Q: What does MACE-MPA-0 (machine-learned potential) give for Ni3Cu5 in Cm (+2.25% biaxial strain in the (001) plane, other dimensions held)?
A: The strain energy per atom is 11.67 meV per atom and the average of the two in-plane principal stresses (tension taken as positive) is 6.823 GPa.